crystal & space group & case & functional & q_Bader(O) for one atom 1.9 Å from the defect center (lower of 2 distinct values at this distance) [e] & Bader charge of one O atom 1.9 Å from the defect center (higher value of the 2 types at that distance) [e] & net atomic charge from Bader analysis for one O atom 2.0 Å from the center of the defect [e] & net atomic charge from Bader analysis for one O atom 2.3 Å from the center of the defect [e] & mean net Bader charge of 2 hafnium atoms located 2.6 Å from the center of the defect (algebraically lower of 2 site types there) [e] & Bader charge of one Hf atom 2.6 Å from the defect center (higher value of the 2 types at that distance) [e] \\
\hline
monoclinic HfO2 & P21/c & interstitial Co, charge -1 & r²SCAN & -1.33 & -1.25 & -1.29 & -1.35 & 2.50 & 2.55 \\